Simulation summary

HSE06 hybrid DFT predicts that InGaAlSb₃ in Pm (remark: doubtful: it includes the strain energy of another functional's geometry) has a configurational energy (I4mm ordering taken as zero) of -2.226 meV atom⁻¹.